{"formula": "zinc-blende SiGe", "sg": "F-43m", "case": "Ga on Si's site next to a vacancy of Si, an ordered alloy, net spin 0 μB at charge +1 and 1 μB at charge 0", "xc": "HISS", "remark": "the same atoms are lower as another defect", "configuration coordinate displacement ΔQ for the +1/0 transition [amu^½ Å]": 2.53, "peak atomic displacement for the +1/0 charge-state pair [angstrom]": 0.20}
{"formula": "amorphous SiO2 with 4.1 OH per 100 Å² of surface", "case": "reaction O-H* + Ru(tmm)(CO)3 → O-Ru(CO)3(tmm·H)* (Ru(tmm)(CO)3 = tricarbonyl(trimethylenemethane)ruthenium) at a full inhibitor layer of CF3COOH (bound by CF3COOH + OH* → C2O2F3* + H2O; 3.4 per nm²), 1.45 nm² supercell, gas pressure 10 Pa", "xc": "transition-state theory on rev-vdW-DF2//r²SCAN+rVV10", "remark": "not checked against measurements; a higher saddle may lie on the way; from a constrained structure, not a true saddle; one patch of a glass that a learned potential made; the slab has a lower form; with estimated vibrations", "log k (base 10, k in s⁻¹) for the surface reaction from the adsorbed state at 250 °C": -6.4}
{"formula": "wurtzite ZnO with Li replacing Zn at the 180° domain wall on (11-20)", "case": "armchair-type IDB, defect with net charge -1e, defect coverage of one per 116 Å², planar wall displacement", "xc": "PBEsol on r²SCAN+rVV10 geometries", "remark": "not checked against measurements", "ΔE‡ for motion of the undefected domain wall, same area of wall [eV]": 0.956}
{"formula": "gas-phase reaction WBr4 + H2 → WHBr3 + HBr", "xc": "PBE0-D3(BJ)", "remark": "not checked against measurements", "reaction enthalpy at 298 K [kJ/mol]": 108.0, "reaction entropy at 298 K and 1 bar [J/(mol K)]": 45}
{"formula": "the aqueous cleavage of the Ti-O bond of Ti(OH)2F-OTi(OH)3 (a cluster model of TiO2) by H2O2 (keeping its O-O bond)", "case": "3 further explicit waters, etchant at 1 mol/L, a path on which the metal first binds the new group", "xc": "ωB97M-V/SMD//B3LYP-D4", "remark": "this method missed its lab check; includes the metal's uptake of water; the metal may hold too few waters; forms with a further bridge, which can be much lower, were left out", "ΔG(separated reactants → reactant complex) at 25 °C [kJ/mol]": 11.9, "ΔG_TS1 relative to the sum of the isolated reactants (Ti–O bond making, T = 25 °C) [kJ/mol]": 18.0, "free energy of intermediate 1 (bond not yet cleaved, new ligand other than water bound to the metal) at 25 °C with respect to the separated reactants [kJ/mol]": 4.7, "relative free energy of the second transition structure (H transfer) at 25 °C, with the sum of the isolated reactants set to zero [kJ/mol]": 17.1, "Gibbs free energy of the second intermediate (bond intact, new non-water ligand on the metal) relative to the separated reactants at 25 °C [kJ/mol]": 3.2, "G(INT3) − G(separated reactants) at 25 °C with the bond intact and a new non-water group bound to the metal [kJ/mol]": -47.1}
{"formula": "initially clean amorphous InGaZnO4 after adsorption of 0.9 HCl/nm²", "case": "in-plane supercell area: 1.16 nm2", "xc": "r²SCAN+rVV10", "remark": "from a provisional projection; one patch of a glass that a learned potential made", "H-O ICOHP (avg.), added H attached to 1 O [eV]": -9.13, "mean hydrogen–oxygen bond order (ICOBI) for added hydrogen bound to 1 O": 0.75}
{"formula": "gaseous FeH2(CO)", "case": "name: carbonyldihydridoiron", "xc": "B2GP-PLYP-D3(BJ)//ωB97X-D3(BJ)", "remark": "not checked against measurements; a ground state's spin is unsure; spin-contaminated", "adiabatic electron affinity E_ea [eV]": 1.37}
{"formula": "bare Ru(0001) versus amorphous Si3N4 with 4.3 NH2 and 4.3 NH per nm²", "case": "initial uptake of bis(ethylcyclopentadienyl)ruthenium after the inhibitor bis(dimethylamino)dimethylsilane (100 Pa; a layer with a one-molecule gap in each cell wherever it stays), precursor at 10 Pa", "xc": "transition-state theory on optB88-vdW//r²SCAN+rVV10 (no better than guessing on published processes)", "remark": "r2SCAN+rVV10 missed its lab check on sticking probabilities; first steps on ideal surfaces, not a film's selectivity; one patch of a glass that a learned potential made; the slab has a lower form; this approach missed its lab check on selectivity; uptake on Ru(0001) may be too high; uptake on Si3N4 is rough", "log10 of the uptake selectivity for Ru(0001) over Si3N4 (ratio of rates) at 150 °C": 20.4, "log10 of the uptake selectivity for Ru(0001) over Si3N4 (ratio of rates) at 250 °C": 17.5, "log10 of the uptake selectivity for Ru(0001) over Si3N4 (ratio of rates) at 350 °C": 15.5}
{"formula": "gas-phase reaction WCl5 + cyclo[OSiH2OSiH2OSiH2] → W(OSiH2OSiH2OSiH2Cl)Cl4", "case": "second reactant: a molecular model of a siloxane ring of three Si; surface modeled: silica", "xc": "transition-state theory with Eckart tunneling on PW6B95-D3(BJ)//ωB97X-D3(BJ)", "remark": "not checked against measurements; strong spin-orbit coupling is left out", "log10(k_∞/cm³ molecule⁻¹ s⁻¹) at 100 °C": -19.7, "log10(k_∞/cm³ molecule⁻¹ s⁻¹) at 200 °C": -18.7, "log10(k_∞/cm³ molecule⁻¹ s⁻¹) at 300 °C": -18.0, "log10(k_∞/cm³ molecule⁻¹ s⁻¹) at 400 °C": -17.5}
{"formula": "amorphous Si2N2O network", "case": "reaction Si-O + H2O → Si-OH + H-O of one molecule with one Si-O bond, representative scissile bond of 1.64 Å, attacked Si center bearing 1 O and 3 N, departing O 2-fold coordinated by Si with a bond angle of 114°", "xc": "rev-vdW-DF2 on r²SCAN+rVV10 geometries", "remark": "barely checked against measurements; a learned potential made the glass; other bonds change too; probably about 0.2 eV too low, to judge by coupled cluster on molecules; includes the molecule's move from another atom, where it may react more easily; the attacked bond doesn't fully break", "E_TS − E(lowest state of the molecule beside the bond) [eV]": 2.07}
{"formula": "gas-phase dissociative ionization e⁻ + Nb(O)Me2 → NbMe2 + O⁺ + 2 e⁻", "xc": "r²SCAN-D4//ωB97X-D3(BJ)", "remark": "not checked against measurements", "thermochemical onset at 0 K [eV]": 21.53}
{"formula": "bare (0001)-oriented ruthenium surface", "case": "surface Ru atom (bonded to 9 Ru, and to S of the adsorbate; level with the adsorbate-free surface's top heavy atom; one of 2 alike) beside intact adsorbed BuSH, adsorption density 0.99 nm⁻²", "xc": "r²SCAN on r²SCAN+rVV10 geometries", "remark": "at best metastable, as a reacted form is lower", "ground-state q_Bader(Ru) [e]": 0.01, "Bader atomic charge q(Ru) in the core-hole final state, hole charge counted [e]": -0.27}